DFT (PBE) gives a two-dimensional structure of SnZrHfS₆ (ε_biax = +1.2% in plane) a CBM depth below vacuum of 5.9 eV.

DFT (PBEsol) predicts that Ti2Co2NiSi4 (space group P3m1) (-0.75% biaxial strain in the (11-20) plane) has an electronic density of states near the Fermi level (within about 0.2 eV) of 0.562 states/eV per atom, an E_strained − E_unstrained of 1.411 meV/atom and a mean in-plane normal stress in the tension-positive convention of -1.829 GPa.